Simulation summary

Compound, Space group, Method, Result
hexagonal Hf4SiN3, P63/mmc, DFT-PBEsol, magnetic moment 0.00 Bohr magnetons per atom
orthorhombic Ca2MoO4, Pbca, DFT-HSE06, high-frequency dielectric constant ε∞ 4.54; lowest zone-center optical phonon frequency 84 1/cm; maximum phonon frequency ω_max at Γ (with NAC) 746 1/cm